PBE predicts that GaInAsSb (P3m1, trigonal) has a cell volume per atom of 30.3 A^3/atom.

PBEsol gives Pb5As3H (P6_3/mcm, hexagonal) (remark: doubtful) a near-Fermi-level density of states (DOS, window half-width ≈ 0.4 eV) of 0.297 states/eV per atom.